Simulation summary

* tetragonal CoTa2 (#140), Na on the Ta site, substituted fraction x = 1/16: DFT-HSE06 substitutional energy 4.02 eV
* Cu3PS4 (Pmn21), Sb substituting for S (site 1 of 3), 1 in 16: DFT-r2SCAN substitutional energy 2.18 eV
* B20 RuGe, Mn on the Ru site, substituted fraction x = 1/16: SCAN+rVV10 (remark: doubtful: it includes the strain energy of another functional's geometry) substitutional energy 0.25 eV
* orthorhombic Al3Pt5 (#55), Au on the Pt site (next to 5 Al and 7 Pt), substituted fraction x = 1/20: DFT-r2SCAN substitutional energy 1.15 eV
* Ru, substitutional Be, substituted fraction x = 1/36: r2SCAN+rVV10 substitutional energy 0.63 eV
* tetragonal RhLaC2 (#76), Ni on the Rh site, substituted fraction x = 1/8: DFT-PBEsol substitutional energy 0.17 eV
* KYTe2 (R-3m), I substituting for Te, 1 in 14: DFT-HSE06 substitutional energy 0.89 eV
* tetragonal InCu3Sr2Ge4 (#115), Hg on the In site, substituted fraction x = 1/4: DFT-HSE06 substitutional energy 0.45 eV
* Hf2Si (I4/mcm), Ga substituting for Hf, 1 in 16: DFT (LDA) (remark: doubtful: it includes the strain energy of another functional's geometry) substitutional energy 1.67 eV
* hexagonal WSi2, Pt on the W site, substituted fraction x = 1/9: DFT-PBEsol substitutional energy 1.99 eV
* orthorhombic Ir3La2MgGe4 (#21), Ga on the Ge site (site 1 of 3), substituted fraction x = 1/12: r2SCAN+SOC (remark: doubtful: it includes the strain energy of another functional's geometry) substitutional energy 0.07 eV
* trigonal Pt3Nb2S8Se2 (#164), As on the Se site, substituted fraction x = 1/6: r2SCAN+D3(BJ) substitutional energy 0.76 eV
* hexagonal Ni3N, Co on the Ni site, substituted fraction x = 1/18: BEEF-vdW (remark: doubtful: it includes the strain energy of another functional's geometry) substitutional energy 0.17 eV
* orthorhombic AuPd4W (#47), Ni on the Pd site (next to 4 Au, 7 Pd and 1 W), substituted fraction x = 1/24: DFT-r2SCAN substitutional energy 0.53 eV
* tetragonal Pd4Sr2PSb3 (#115), Bi on the Sb site (4-fold site), substituted fraction x = 1/12: DFT-PBEsol substitutional energy 0.61 eV
* CoCu3Al6 (P3m1), Si substituting for Al (site 6 of 6), 1 in 18: DFT-r2SCAN substitutional energy 0.99 eV
* Ga4NP2As (P-4m2), Sn substituting for P, 1 in 8: SCAN+rVV10 (remark: doubtful: it includes the strain energy of another functional's geometry) substitutional energy 2.28 eV
* orthorhombic Al10Nb3Ti3 (#65), Hf on the Nb site (next to 12 Al), substituted fraction x = 1/6: DFT-r2SCAN substitutional energy -0.10 eV
* tetragonal Ga7MgBa2 (#115), Ag on the Mg site, substituted fraction x = 1/4: DFT-PBEsol substitutional energy 0.13 eV
* Sr2Pt4Ga3Bi (C222), Li substituting for Ga (4-fold site), 1 in 9: BLYP (remark: doubtful: it includes the strain energy of another functional's geometry) substitutional energy -0.87 eV
* orthorhombic Mn4NbTi3 (#47), vanadium on the Ti site (14-fold site), substituted fraction x = 1/12: DFT-HSE06 substitutional energy -0.42 eV
* L1₂-ordered AgPt3, Mg on the Pt site, substituted fraction x = 1/24: optB88-vdW (remark: doubtful: it includes the strain energy of another functional's geometry) substitutional energy -1.59 eV
* CdHgZn2Te4 (R3m), Ag substituting for Zn (site 2 of 2), 1 in 8: DFT-PBEsol substitutional energy 0.95 eV
* trigonal PtSn2TaSe8 (#156), S on the Se site (site 5 of 8), substituted fraction x = 1/32: rVV10 substitutional energy -0.14 eV